Calculated properties

r2SCAN meta-GGA gives BeNa2GeO4 (I-4) an average electron effective mass of 0.44 m0. vdW-DF-C09 predicts that LaPtSbO6 (P312) (remark: doubtful) has an average electron effective mass of 1.52 m0.